Simulation summary

compound & space group & system & method & result \\
\hline
MgO7Zn6 & R3, #146 & H_i⁰ defect, 28-atom cell, from the pure elements & r2SCAN meta-GGA & E_form 1.6 eV \\
Cs3NbO8 & I-42m & neutral O vacancy (site 1 of 2), 24-atom cell & r2SCAN meta-GGA & avg. 1NN radial relaxation around the defect (+ outward, − inward) -0.748 Å; largest displacement magnitude among host-lattice atoms 0.750 Å \\